DFT results

Crystal; Symmetry; Case; Method; Remark; Result
InScTe2; R3m; neutral vacant In site, 28-atom cell; DFT (PBEsol); -; density of states within about 0.4 eV of the Fermi level 0.166 states/eV per atom
Zn2RhTi3; P4mm; neutral vacant Ti site (next to 9 Ti and 5 Zn), 24-atom cell; BEEF-vdW; -; density of states within about 0.4 eV of the Fermi level 0.986 states/eV per atom
MgZnSn; Cmc21; In substituting for Zn, 1 in 8; HSE06 hybrid DFT; -; density of states within about 0.4 eV of the Fermi level 0.250 states/eV per atom
Zr3O; R-3c; Zr-site Pb, 1 in 24; r2SCAN meta-GGA; -; density of states within about 0.4 eV of the Fermi level 0.576 states/eV per atom
Al7Cu; Fm-3m; -; r2SCAN+D3(BJ)-ATM; -; density of states within about 0.4 eV of the Fermi level 0.340 states/eV per atom
AgPd12Y3; P4/mmm; neutral Ag-on-Y antisite defect (site 2 of 2), 32-atom cell; AM05; -; density of states within about 0.4 eV of the Fermi level 0.790 states/eV per atom
Ni2LaMgSi2; C2/m; -; HSEsol; -; density of states within about 0.4 eV of the Fermi level 0.465 states/eV per atom
SrCuGe; P213; Au substituting for Cu, 1 in 8; mTASK; doubtful: the average over energy may be far from the value at the Fermi level itself, and can even change the other way; density of states within about 0.4 eV of the Fermi level 0.397 states/eV per atom
Co3NiAs3S5; R3; Cu substituting for Co, 1 in 6; DFT-LDA; -; density of states within about 0.4 eV of the Fermi level 0.486 states/eV per atom
Fe3Co2Ni7; C2; -; HSE06 hybrid DFT; -; "density of states within about 0.4 eV of the Fermi level 0.199 states/eV per atom; spin polarisation near the Fermi level 8.99 %; largest spin moment on one atom 3.372 μB"
Hf5Zr2C3N4; Cm; Se substituting for N (site 3 of 4), 1 in 12; HSE06 hybrid DFT; -; density of states within about 0.4 eV of the Fermi level 0.209 states/eV per atom
AlY6Te2; P-62m; -; vdW-DF3-opt1; -; density of states within about 0.4 eV of the Fermi level 1.321 states/eV per atom